Compound  Case  Theory  Wiberg bond order of the La–O(carboxyl) bond  WBI of the La–O(hydroxide) bond  La–O$_{w}$ Wiberg bond index (min)  Maximum La–OH₂ Wiberg bond index
[La(C$_{3}$H$_{2}$O$_{4}$)(OH)(H$_{2}$O)$_{6}$](aq)  distorted dodecahedral, singlet, ligand bound by 1 carboxyl O; ligand, in any protonation state: malonate  ωB97M-V/SMD//B3LYP-D4 with no outer waters  0.34  0.51  0.17  0.25